DFT results

hexagonal Ga1 In1 S3 (P6_3/mmc, No. 194)
functional: r2SCAN+D3(BJ)
formation enthalpy: -0.72 eV per atom

SnGeO4 (I-4m2), at 5 GPa
functional: HSE06
calculated E_g: 3.42 eV

trigonal Ca3 S1 Se2 (P-3m1, No. 164)
functional: PBEsol
electron effective mass m*: 0.38 m_e

triclinic Ag2 Pb1 S3 Se1 Si1 (P1, No. 1)
functional: HISS
speed of sound (shear waves, polycrystal): 1.510 km/s
Debye temperature Θ_D from the average sound velocity: 176.2 K

hexagonal Cu6 Ge1 Zn1 (P-6m2, No. 187)
functional: LDA
formation enthalpy: -0.05 eV per atom

baddeleyite TiO2, +1.5% shear, axes [100] and [010]
functional: PBEsol
E(ε) − E(0): 0.883 meV/atom
shear component of the stress tensor: 1.975 GPa

Ti4InSiC2 (P-6m2)
functional: PBEsol
lowest q = 0 optical phonon frequency ν_opt (minus sign if imaginary): 83.50 cm^-1
basal-plane ρ_e-ph at 300 K: 16.57 micro-ohm cm
c-axis ρ_e-ph at 300 K: 36.80 micro-ohm cm
λ_e-ph: 0.229
electron mean free path at 300 K: 10.30 nm

Sn2TeSe2S4 (C2)
functional: r2SCAN+D3(BJ)
volumetric mass density: 4.830 g/cm³
mean NN distance: 2.612 Å
cell parameter a: 6.515 Å
lattice parameter b: 11.27 Å
cell parameter along the c axis: 6.099 Å
lattice parameter β (conventional cell): 90.07 °